| crystal | system | functional | remark | result |
|---|---|---|---|---|
| N2H4 on H-terminated Si0.5Ge0.5(100)-(2×1), with one H per dimer atom | coverage 0.82 per nm², intact | r2SCAN+rVV10 | one random arrangement of the alloy | sum of the net atomic Bader charges over the adsorbate 0.00 e; adsorbate-induced shift of the vacuum level -0.18 eV |
| octafluorocyclobutane adsorbed on bare Pt(111) | coverage 0.94 per nm², intact | r2SCAN+rVV10 | - | sum of the net atomic Bader charges over the adsorbate -0.06 e; adsorbate-induced work-function shift, Δφ -0.17 eV |
| CH2CCHC on O-precovered Ru(0001) (9.8 O/nm²) | 1.02 nm² cell | rev-vdW-DF2 | the layer rearranges into a higher form than its reference, and a lower one may exist | Bader net charge Q_ads -0.58 e; ΔWF on adsorption -0.66 eV; highest unscaled harmonic adsorbate frequency ω_max 3061 1/cm |
| EtSH adsorbed on amorphous SiO2 with 4.1 F per nm² | coverage 0.69 per nm², intact | r2SCAN+rVV10 | one small patch, and a learned potential made the glass; the surface is metastable, as it has a lower form | sum of the net atomic Bader charges over the adsorbate 0.03 e; adsorbate-induced shift of the vacuum level 0.03 eV |
| CH3F(ads) on clean Mo(110) | coverage 0.89 per nm², intact | r2SCAN+rVV10 | - | sum of the net atomic Bader charges over the adsorbate -0.05 e; adsorbate-induced work-function shift, Δφ -0.67 eV |
| CCHNC adsorbed on Co/Si-terminated CoSi(100) | - | rev-vdW-DF2 | - | Bader net charge Q_ads -1.42 e; work function change upon adsorption at one adsorbate per 1.17 nm² 0.00 eV; highest unscaled harmonic adsorbate frequency ω_max 3068 1/cm |
| CH2C(CH2)NC(CH3)NCCH2 on Ni-terminated δ-Ni2Si(100), indexed with b < a < c | - | rev-vdW-DF2 | - | Bader net charge Q_ads -1.23 e; work function change upon adsorption at one adsorbate per 1.05 nm² -0.95 eV; highest unscaled harmonic adsorbate frequency ω_max 3115 1/cm |
| HfCl4(ads) on clean Ni(100) | coverage 1.04 per nm², intact | r2SCAN+rVV10 | - | sum of the net atomic Bader charges over the adsorbate -0.42 e; adsorbate-induced work-function shift, Δφ -0.17 eV; adsorbate magnetic moment, Hirshfeld spin analysis, magnitude 0.03 μ_B |
| Si-terminated hexagonal MoSi2(10-11) with adsorbed SiClN(CH3)2 | - | rev-vdW-DF2 | - | Bader net charge Q_ads -0.43 e; work function change upon adsorption at one adsorbate per 1.07 nm² -0.63 eV; highest unscaled harmonic adsorbate frequency ω_max 3029 1/cm |
| CCHCHCHCCHO adsorbed on Ir(211) | - | rev-vdW-DF2 | - | Bader net charge Q_ads -0.84 e; work function change upon adsorption at one adsorbate per 1.09 nm² -0.76 eV; highest unscaled harmonic adsorbate frequency ω_max 3046 1/cm |
| N/Ti-terminated TiN(100) with adsorbed NH2 | - | rev-vdW-DF2 | - | Bader net charge Q_ads -0.53 e; work function change upon adsorption at one adsorbate per 1.07 nm² 0.06 eV; highest unscaled harmonic adsorbate frequency ω_max 3499 1/cm |
| atomic H adsorbed on bare Si(111), with adatoms and rest atoms (2×2) | coverage 0.65 per nm² | r2SCAN+rVV10 | the gap nearly closes, so it's sensitive to the cell and method; some Bader basins are ill defined | sum of the net atomic Bader charges over the adsorbate -0.66 e |
| Al(CH3)F adsorbed on W(110) | - | rev-vdW-DF2 | some starts fell apart, so it may be short-lived | Bader net charge Q_ads 0.19 e; work function change upon adsorption at one adsorbate per 1.14 nm² -0.13 eV; highest unscaled harmonic adsorbate frequency ω_max 3031 1/cm |
| tricarbonyl(2,3-dimethylbutadiene)ruthenium adsorbed on hydroxylated α-Al2O3(0001), with 15.3 bridging OH per nm² | coverage 0.73 per nm², intact | r2SCAN+rVV10 | - | sum of the net atomic Bader charges over the adsorbate -0.01 e; adsorbate-induced shift of the vacuum level 0.85 eV |
| CHOH on CH2CHCH2/Rh(111) at a precoverage of 3.0 CH2CHCH2/nm² | 1.01 nm² cell | rev-vdW-DF2 | - | Bader net charge Q_ads -0.18 e; ΔWF on adsorption 0.17 eV; highest unscaled harmonic adsorbate frequency ω_max 3288 1/cm |
| TiCl4 adsorption on clean P4_2/mnm SnO2(110) | coverage 0.78 per nm², intact | r2SCAN+rVV10 | partly dissociated, with a bond stretched by over 18%; at best metastable, as a reacted form is lower in r2SCAN+rVV10 | sum of the net atomic Bader charges over the adsorbate 0.02 e; adsorbate-induced shift of the vacuum level 0.39 eV |
| CHCHCHCHCH adsorbed on Si-terminated NiSi2(111) | - | rev-vdW-DF2 | - | Bader net charge Q_ads -1.90 e; work function change upon adsorption at one adsorbate per 1.15 nm² -0.48 eV; highest unscaled harmonic adsorbate frequency ω_max 3013 1/cm |
| atomic H adsorbed on fluorinated bixbyite Y2O3(111), with 9.3 F per nm² | coverage 0.52 per nm² | r2SCAN+rVV10 | a self-trapped state could be lower; the gap nearly closes, so it's sensitive to the cell and method; one of several forms of this termination | sum of the net atomic Bader charges over the adsorbate 0.56 e; adsorbate-induced shift of the vacuum level -1.02 eV; adsorbate magnetic moment, Hirshfeld spin analysis, magnitude 0.01 μ_B |
| CH3N adsorbed on Si-terminated tetragonal WSi2(112) | - | rev-vdW-DF2 | - | Bader net charge Q_ads -1.41 e; work function change upon adsorption at one adsorbate per 1.24 nm² -0.31 eV; highest unscaled harmonic adsorbate frequency ω_max 3000 1/cm |
| BMe3 adsorbed on amorphous HfO2 with 6.7 OH per nm² | coverage 0.84 per nm², intact | r2SCAN+rVV10 | one small patch, and a learned potential made the glass | sum of the net atomic Bader charges over the adsorbate -0.05 e; adsorbate-induced shift of the vacuum level 0.66 eV |
| AlMe2Cl adsorbed on fluorinated anatase TiO2(101), with 5.2 terminal F and 5.2 bridging F per nm² | coverage 0.86 per nm², intact | r2SCAN+rVV10 | a bond of the surface opens | sum of the net atomic Bader charges over the adsorbate 0.27 e; adsorbate-induced shift of the vacuum level -0.39 eV |
| CF4 adsorbed on a free monolayer of h-BN | coverage 0.74 per nm², intact | r2SCAN+rVV10 | - | sum of the net atomic Bader charges over the adsorbate -0.02 e; adsorbate-induced shift of the vacuum level -0.02 eV |
| benzaldehyde adsorbed on bare RuO2(110) | coverage 0.85 per nm², intact | r2SCAN+rVV10 | the slab's magnetism is unchecked; the slab's magnetism is probably much exaggerated | sum of the net atomic Bader charges over the adsorbate 0.14 e; adsorbate-induced work-function shift, Δφ -1.10 eV; adsorbate magnetic moment, Hirshfeld spin analysis, magnitude 0.01 μ_B |
| SiMe3(NHSiMe3) adsorbed on β-Si3N4(0001) with 6.0 F and 6.0 NH per nm² | coverage 0.67 per nm², intact | r2SCAN+rVV10 | - | sum of the net atomic Bader charges over the adsorbate 0.04 e; adsorbate-induced shift of the vacuum level 0.04 eV |